the gas-phase dissociative electron attachment e⁻ + TaO(NH2) → TaO⁻ + NH2; r²SCAN-D4//ωB97X-D3(BJ) (remark: not checked against measurements); thermochemical threshold energy at 0 K: 3.24 eV
the reaction Ru(PhEt)(chd)* → Ru(chd)* + PhEt* on Ru(0001), PhEt: ethylbenzene, chd: 1,3-cyclohexadiene; optB88-vdW//rev-vdW-DF2 (remark: this method puts whole depositions too far uphill); reaction energy (each species adsorbed separately): -2.44 eV
diffusion of the Si self-interstitial along the coincidence interface of tetragonal WSi2(110) with Ti-terminated TiN(111), matched at 4:9 surface cells, rotated by 0.2°, TiN strained by 1.2% and 0.4%; DFT-PBEsol (remark: the same calculation in r2SCAN missed its lab check; an idealized interface); migration barrier (along [-111]): 0.86 eV; migration barrier (in the plane, perpendicular to [-111]): 0.86 eV; migration barrier in the easiest direction minus the bulk's: 0.43 eV; migration barrier in the easiest direction minus the bulk's, plus the segregation energy: -2.62 eV
amorphous Ga-Zn-O with Ga:Zn = 1:2, O atom (neighbours Ga at 1.93 Å (which has 3 O), Zn at 1.99 Å (4 O), Zn at 2.00 Å (4 O), Zn at 2.08 Å (3 O); 2.46 Å from the defect) at an O vacancy holding one H (charge 0; as H on metal; the missing O was bonded to 1 Ga and 3 Zn; nearest metals Zn at 1.7 Å, Zn at 1.9 Å, Zn at 2.3 Å, Ga at 2.7 Å and Zn at 3.3 Å); LAK on r²SCAN geometries (remark: a learned potential made the glass; this form is never the stable one in HSE06); net s spin on the atom (in its PAW sphere): 0.008 electrons; net p spin on the atom (in its PAW sphere): 0.059 electrons
Co(CH3CH(CH3)NC(CH2)NCH(CH3)CH3)(iPr-amd) adsorbed on Si-terminated CoSi2(111), iPr-amd: N,N'-diisopropylacetamidinate; RPBE//rev-vdW-DF2 (remark: the same calculation in rev-vdW-DF2 missed its lab check); formation energy (against Co(s), CH4(g), NH3(g) and H2(g)): 19.14 eV
clean Rh(111) surface, F atom (bonded to S; one of 2 alike) of intact adsorbed SF4, coverage 1.01 per nm²; r²SCAN ΔSCF on r²SCAN+rVV10 geometries (remark: not checked against measurements); core-level F 1s binding-energy shift (relative to F bonded to S in gaseous SF4, 1.56 Å from its heavy neighbour, after adding the adsorbate-free surface's work function): -5.17 eV; initial-state part of the F 1s shift (relative to F bonded to S in gaseous SF4, 1.56 Å from its heavy neighbour, after adding the adsorbate-free surface's work function): -1.69 eV; final-state (screening) part of the F 1s shift (relative to F bonded to S in gaseous SF4, 1.56 Å from its heavy neighbour, after adding the adsorbate-free surface's work function): -3.48 eV
Ta adatom on free-standing 1L 1H-MoS₂ with one top-face S atom exchanged for O, where it lands from below; r²SCAN+rVV10 (remark: this method missed its lab check); height above the sheet's mid-plane: -2.44 Å
β-Si3N4 [P63/m], Ti on Si's site next to a vacancy of N, charge -2, spin 1/2, on the N site with 3 Si at a mean 1.74 Å, about Cs symmetry, nucleus: Ti with 3 N at 2.00 to 2.02 Å, part of the defect and with the most spin; PBEsol on HSE06 geometries (remark: transition-metal guests' couplings missed their lab check; much of the isotropic part may be the PAW potential's error; the orbital term is left out, and may be large); isotropic ⁴⁷Ti hyperfine coupling a: 19.1 MHz
monoclinic HfO2 [P21/c], Se on O's site, on the O site with 4 Hf neighbours at a mean 2.20 Å, net spin 0 μB at charge +4 and 1 μB at charge +3, in a metastable form at charge +3; hybrid DFT (HSE06) (remark: it has rearranged away from the named sites; one charge is never the lowest (negative U); the host also self-traps holes; such energies were too low in their lab check); vertical emission energy if radiative (hole capture at charge +3): 0.47 eV; vertical photoionization energy (hole release from charge +4): 4.61 eV
ordered Mg₀.₁₂₅Zn₀.₈₇₅Se [F4̄3m], Ti_Mg, an ordered alloy; r²SCAN with HSE06 band edges (remark: less sure for a partly filled d or f shell; the host's gap may be too narrow; this method missed its lab check); transition level above valence band (+2/+1): 0.79 eV; transition level below conduction band (+2/+1): 1.70 eV; transition level above valence band (+1/0): 1.64 eV; transition level below conduction band (+1/0): 0.86 eV
gas-phase dissociative ionization e⁻ + GaMe2(OPh) → GaMe2 + OPh⁺ + 2 e⁻; r²SCAN-D4//ωB97X-D3(BJ) (remark: not checked against measurements); thermochemical threshold energy at 0 K: 12.07 eV
Al₈Mo₃ [C2/m], Mo_Al–V_Al defect complex, cell with β = 101°; RPBE (remark: the same calculation in r2SCAN missed its lab check on diffusion in compounds); effective formation energy (stoichiometric crystal at 300 °C): 2.34 eV
Ga₂O₃ in the amorphous phase, Ga atom (with a share of the trapped electrons; neighbours O at 1.86, 1.93 and 2.11 Å; H at 2.04 Å; nearest metal Ga at 2.44 Å; 1.5 Å from the defect) at an O vacancy holding one H (charge -1; as H on metal; the missing O was bonded to 3 Ga; nearest metals Ga at 1.5 Å, Ga at 1.7 Å, Ga at 2.2 Å, Ga at 2.9 Å and Ga at 3.4 Å); DFT (r2SCAN) (remark: not checked against measurements; a learned potential made the glass; metals trap two of the electrons, and in HSE06 such forms are almost never as stable as charge +1; includes a lasting rearrangement of the glass; without the cell's charged background, about 0.2 eV higher per unit of positive charge; with the core hole its sign may differ); initial-state Ga 1s binding-energy shift (relative to its element's mean in the defect-free film): 0.10 eV; initial-state Ga 1s binding-energy shift (relative to the same atom without the defect): 0.21 eV
SnF₄(001), reaction SnCl2* + F* + HCl(g) → SnCl3* + HF(g) at a top Sn atom (originally bonded to 6 F), 1.65 nm² cell; HSE06-D3(BJ)//r²SCAN+rVV10 (remark: not checked against measurements; a state may be metastable); reaction energy of the ligand's uptake: 0.31 eV
amorphous phase of Ta₂N, melt-quenched; r²SCAN on PBEsol geometries (remark: a learned potential made the glass); density of states at the Fermi level: 0.42 states/(eV atom); energy above the P-3m1 crystal: 0.267 eV/atom
MoSi2 [I4/mmm], C11b structure, in shear on (001) along [110], other stresses relaxed; RPBE (remark: not checked against measurements); engineering shear strain at the peak stress: 24.5 %
zinc-blende SiGe [F-43m], interstitial W, an ordered alloy, in its lowest form at each charge; DFT (r2SCAN) (remark: not checked against measurements); relaxation volume (charge 0): 5.1 Å³; slope of the formation energy with tensile biaxial strain in the (001) plane (charge 0): -35 meV/%; slope of the formation energy with tensile strain under uniaxial stress along [110] (charge 0): -17 meV/%
one H substituting for O in amorphous InGaZnO₄, mean over sites, Fermi level at the conduction band minimum, against ½O2 and ½H2; HISS (remark: a learned potential made the glass; not checked against measurements; some of its traps are shallow in r2SCAN, and may ionise in a larger cell); formation energy (charge -1): 4.76 eV
aqueous-phase [Au(H₂O)₂]+, linear, singlet; B3LYP-D4/C-PCM with no outer waters; highest harmonic wavenumber: 3772 cm-1
the reaction ring-C6* → chain-C6* on Si-terminated MnP-type RhSi(011) (axes b < a < c), chain-C6: a chain of bare carbon atoms, ring-C6: a ring of bare carbon atoms; harmonic transition-state theory on r²SCAN+rVV10//rev-vdW-DF2 (remark: the same calculation in rev-vdW-DF2 missed its lab check on barriers); log10 of the forward rate constant in s⁻¹ (200 °C): 7.2; log10 of the forward rate constant in s⁻¹ (300 °C): 8.3; log10 of the forward rate constant in s⁻¹ (400 °C): 9.1; log10 of the backward rate constant in s⁻¹ (300 °C): -1.2
vacancy-compensated Sb-doped ZrO₂ (monoclinic, P21/c) with 6.25% Sb on cation sites and 1.56% vacancies on O sites, stress-free, one quasi-random Zr30Sb2O63 cell; DFT (r2SCAN) (remark: not checked against measurements); mean optical permittivity: 4.97
Si-I, Zn_Si, charge -2; DFT (r2SCAN); distance from Zn to Si (the 4 nearest Si): 2.34 Å; stretching force constant between Zn and Si (the 4 nearest Si): 6.2 eV/Å²
amorphous mixed oxide of indium, gallium and zinc in the atomic proportions 10:1:1, In atom (bonded to 6 O at 2.01 to 2.56 Å), defect-free, quenched sample 4; HSE06 on r²SCAN geometries (remark: such values missed their lab check, which had only other elements; a learned potential made the glass); quadrupole coupling C_Q of ¹¹⁵In: 338 MHz
amorphous SiO_x (x = 1.75) in a supercell of composition Si₄₀O₇₀, reaction Si-Si + HF → Si-F + H-Si of one molecule with one Si-Si bond, lowest found in a search over such bonds; rev-vdW-DF2 on r²SCAN+rVV10 geometries (remark: barely checked against measurements; the glass is a bond-switching model; probably about 0.2 eV too low, to judge by coupled cluster on molecules; a higher saddle may lie on the way); transition-state energy (relative to the free gas and the empty glass): 1.10 eV
gas-phase dissociative electron attachment e⁻ + NbEtCl4 → NbCl4 + C2H5⁻; B2GP-PLYP-D3(BJ)//ωB97X-D3(BJ) (remark: not checked against measurements); thermochemical threshold energy at 0 K: 2.01 eV
amorphous indium gallium zinc oxide (In:Ga:Zn = 1:2:1 in atomic ratio) with interstitial fluorine, at a site where it rests at charge -1 as a fluoride ion, with F bonded to Ga at 1.97 Å, Ga at 2.02 Å, Fermi level at the conduction band minimum, against ½F2; DD-PBE0 (remark: a learned potential made the glass; not checked against measurements; one site in one model); formation energy (charge -1): -3.94 eV
sapphire (Al₂O₃), Nᵢ, charge +1, spin 1, about C1 symmetry, nucleus: Al with 6 O at 1.79 to 1.99 Å, 2.4 Å from the atom with the most spin; hybrid DFT (HSE06) (remark: a lower, rearranged state exists; the ground state is unsure); quadrupole coupling eQVzz/h of ²⁷Al: 5.34 MHz; field-gradient asymmetry η: 0.69; net spin on the atom (in its Voronoi cell): 0.006 electrons; net s spin on the atom (in its PAW sphere): 0.002 electrons; net p spin on the atom (in its PAW sphere): 0.002 electrons; net d spin on the atom (in its PAW sphere): 0.003 electrons
methylated amorphous SiO₂ as a model for SiOCH, with 2.8 Si–CH₃ nm⁻² and 1.4 OH nm⁻², inhibitor layer of dichlorodimethylsilane (bound by SiMe2Cl2 + H* → SiC2H6Cl* + HCl), 1.45 nm² cell; r²SCAN+rVV10 (remark: this method missed its lab check on layers' densities and losses; another form might fill its gaps; one patch of a glass that a learned potential made; the slab may have a lower form; this layer may not form); saturation coverage (until sites run out or further molecules gain over 0.5 eV less than the first): 0.7 molecules per nm²
wurtzite AlN, Nᵢ, charge 0, spin 1/2, about Cs symmetry, nucleus: Al with 4 N at 1.83 to 1.88 Å, 1.83 Å from the atom with the most spin; PBEsol on HSE06 geometries; quadrupole coupling eQVzz/h of ²⁷Al: 8.68 MHz; net spin on the atom (in its Voronoi cell): -0.001 electrons
clean Mo(110) surface, reaction Hf(NMe2)4 → C8H23HfN4* + H* (by C-H scission; Hf(NMe2)4 = tetrakis(dimethylamido)hafnium) at a full inhibitor layer of acetic acid (bound by AcOH → C2H3O* + O* + ½ H2; 3.9 per nm²), 1.54 nm² cell; optB88-vdW//r²SCAN+rVV10 (remark: not checked against measurements); transition-state energy (relative to the separated reactants): -0.08 eV; activation barrier (from the adsorbed state): 1.00 eV; shift of the transition-state energy by the inhibitor (inhibited less uninhibited surface, each at its best site): 2.69 eV
amorphous Ga-Zn-O with Ga:Zn = 1:1, Zn atom (bonded to 3 O; to 4 O without the defect; 1.50 Å from the defect) at an O vacancy (charge 0; the missing O was bonded to 1 Ga and 3 Zn; nearest metals Zn at 1.5 Å, Ga at 1.7 Å, Zn at 1.8 Å, Zn at 2.5 Å and Ga at 3.3 Å); LAK on r²SCAN geometries (remark: such values missed their lab check; a learned potential made the glass); quadrupole coupling C_Q of ⁶⁷Zn: 17.1 MHz
reaction Ni(tmeda)Cl2* → Ni(CH3N(CH2)CH2CH2N(CH3)CH3)Cl2* + H* on Ni/Si-terminated NiSi(111) precovered with 2.6 Si per nm², 1.54 nm² cell, tmeda: tetramethylethylenediamine; harmonic transition-state theory on RPBE//rev-vdW-DF2 (remark: may be too fast, as any rise to the separated fragments isn't counted; may be bound too weakly, as this method favours another spin); log10 of the reaction probability per collision from the gas (300 °C): -17.5